DFT results

crystal; symmetry; case; theory; remark; result
Cu6PtGa; P4/mmm, tetragonal; -1% equibiaxial strain in (110); MACE-MPA-0 (machine-learned potential); -; "energy difference ΔE with respect to the unstrained lattice 1.689 meV/atom; average in-plane stress (σ_xx + σ_yy)/2 (tensile > 0) -2.128 GPa"
HfS3; P21/m; -1% uniaxial strain along [001]; PBE+D3(BJ); -; "energy difference ΔE with respect to the unstrained lattice 0.399 meV/atom; uniaxial stress (tension positive) -0.552 GPa"
In4NPAs2; R3m; -4.5% uniaxial strain along [0001], other dimensions held; MACE-MPA-0 (machine-learned potential); -; "energy difference ΔE with respect to the unstrained lattice 20.14 meV/atom; uniaxial stress (tension positive) -5.854 GPa"
Rb2SiF6; Fm-3m, cubic; -0.5% uniaxial deformation along [111]; PET-MAD-S 1.6 (machine-learned potential); -; "energy difference ΔE with respect to the unstrained lattice 0.041 meV/atom; uniaxial stress (tension positive) -0.158 GPa"
W2Ni3Si; P63/mmc; -1.5% uniaxial strain along [0001], other dimensions held; SevenNet-l3i5 (machine-learned potential); -; "energy difference ΔE with respect to the unstrained lattice 3.705 meV/atom; uniaxial stress (tension positive) -6.590 GPa"
YTaO4; P2_1, monoclinic; +0.8% equibiaxial strain in (001); GGA-PBE; doubtful: it includes the strain energy of another functional's geometry; energy difference ΔE with respect to the unstrained lattice -2.568 meV/atom
α-CaAlF5; -; +1.5% [001]/[010] shear strain; GGA-PBE; -; "energy difference ΔE with respect to the unstrained lattice 0.495 meV/atom; tangential stress 0.809 GPa"
MoSe2; -; 2D form, strained +2% along both in-plane axes; MACE-MPA-0 (machine-learned potential); -; "energy difference ΔE with respect to the unstrained lattice 8.610 meV/atom; mean in-plane 2D stress (positive = tensile) 2.085 N/m"
AuNiPdSn; P3m1, trigonal; -1% equibiaxial strain in (11-20); GGA-PBE; -; "energy difference ΔE with respect to the unstrained lattice 1.335 meV/atom; average in-plane stress (σ_xx + σ_yy)/2 (tensile > 0) -0.885 GPa"
NaNbO3; R3m; +1.6% uniaxial strain along [0001]; GGA-PBEsol; -; "energy difference ΔE with respect to the unstrained lattice 1.523 meV/atom; uniaxial stress (tension positive) 2.607 GPa"
CdAl4O7; C2/c, monoclinic; +1.2% uniaxial deformation along [100]; GGA-PBEsol; -; "energy difference ΔE with respect to the unstrained lattice 0.564 meV/atom; uniaxial stress (tension positive) 1.361 GPa"
PdSe; P6_3/mmc, hexagonal; +2% uniaxial deformation along [0001]; PET-OMAD-S (machine-learned potential); -; "energy difference ΔE with respect to the unstrained lattice 2.010 meV/atom; uniaxial stress (tension positive) 1.827 GPa"